Computed values

| formula | theory | remark | result |
|---|---|---|---|
| ZrSe3(001) (P2_1/m)/GeS(100) (Pnma) junction, fit 2 | r2SCAN+rVV10 | - | work of separation per unit area 0.327 J/m2; smallest cross-interface atomic separation 3.62 Å; interfacial dipole energy 0.0270 eV |
| CoGe(100) (C2/m)/ZnO2H2(001) (P2_12_12_1) junction | r2SCAN+rVV10 | this method failed a lab check: work of separation | work of separation per unit area 1.19 J/m2 |
| PbTiO3/SrSnO3 heterojunction, (001) orientation, at the in-plane lattice constant of Ba0.5Ca0.5Hf0.5Ti0.5O3 | a dielectric-dependent hybrid with spin–orbit coupling | - | valence-band edge of PbTiO3 above that of SrSnO3 1.79 eV; calculated energy gap of PbTiO3 2.36 eV; calculated energy gap of SrSnO3 4.50 eV |
| MoS2(0001) (P6_3/mmc)/SrMoO4(001) (I4_1/a) junction, fit 2 | r2SCAN+rVV10 | - | work of separation per unit area 0.298 J/m2; smallest cross-interface atomic separation 2.99 Å; interfacial dipole energy -0.0136 eV |